Computed values

| compound | symmetry | case | functional | remark | segregation energy at the site closest to the fault plane (negative = bound) [eV] |
|---|---|---|---|---|---|
| RuAl | Pm-3m | Zr on Ru's site at the antiphase boundary on (112), with a shift of 1/2[11-1], after sliding sideways from the ideal structure | PBEsol on r2SCAN geometries | not checked against measurements | -0.829 |
| Rh | Fm-3m, #225 | Si on Rh's site at the intrinsic stacking fault on (111) | RPBE on r2SCAN geometries | not checked against measurements | -0.109 |